Calculated properties

| Crystal | Case | Theory | Remark | Ground-state q_Bader(Ru) [e] | Bader charge on core-ionised Ru, counting the hole's positive charge [e] |
|---|---|---|---|---|---|
| Ru(0001) with a quarter monolayer of atomic oxygen adsorbed at hcp hollows in a (2×2) arrangement | surface Ru atom (bonded to 9 Ru, and to C of the adsorbate; 1.1 Å below the adsorbate-free surface's top heavy atom) beside intact adsorbed CpH, surface concentration Γ = 0.99 nm⁻² | r2SCAN on r2SCAN+rVV10 geometries | a bond of the surface opens | 0.11 | -0.20 |